DFT-r2SCAN predicts that Ni₈ZnP₂ (P1̄) has a principal EFG component Vzz at the Zn site of 6.60 ×10²¹ V/m², an electric field gradient asymmetry η at the zinc nucleus of 0.12, an unsigned quadrupole coupling constant (QCC) of Zn of 19.5 MHz, a frequency of the uppermost Zn NQR line of 5.83 MHz, a principal EFG component Vzz at the P site of -1.96 ×10²¹ V/m² and an electric field gradient asymmetry η at the phosphorus nucleus of 0.97.
DFT-r2SCAN gives Mg₅InGa₆ (Immm) an atomic volume of 19 Å3/atom.
DFT-r2SCAN gives La6Pd2O (P21/c) an occupation n_2p per O atom of 4.8 and a DOS-weighted average of E − EF over occupied O 2p states of -5.04 eV.
DFT-r2SCAN predicts that Nb₆SnBi (Pm3̄) has a principal EFG component Vzz at the Nb site of -3.97 ×10²¹ V/m², an electric field gradient asymmetry η at the niobium nucleus of 0.19, an unsigned quadrupole coupling constant (QCC) of Nb of 30.7 MHz, a frequency of the uppermost Nb NQR line of 5.10 MHz, a principal EFG component Vzz at the Sn site of 0.00 ×10²¹ V/m² and a principal EFG component Vzz at the Bi site of 0.00 ×10²¹ V/m².
DFT-HSE06 predicts that Cs3NaOs2O8 (P-3m1) has a size of the largest magnetic moment inside any osmium atomic sphere of 0.69 μ_B and a size of the largest magnetic moment inside any oxygen atomic sphere of 0.18 μ_B.
DFT-r2SCAN gives Pr₂ZrS₅ (Pnma) (remark: 4f levels left out) an energy above hull (E_hull) of 0.0 meV/atom and a D_calc of 5.05 g/cm³.
DFT-r2SCAN gives Ba5Pd2Bi (I4/mcm) a theoretical SOC-corrected band gap of 0.00 eV.
r2SCAN+rVV10 gives C₅H₁₂Cl₂N₄OZn (P1̄) a minimum nitrogen–hydrogen bond distance d_min of 1.01 Å, a minimum carbon–hydrogen bond distance d_min of 1.09 Å, a minimum carbon–nitrogen bond distance d_min of 1.30 Å, a minimum carbon–oxygen bond distance d_min of 1.35 Å, a minimum zinc–nitrogen bond distance d_min of 1.96 Å and a minimum zinc–chlorine bond distance d_min of 2.20 Å.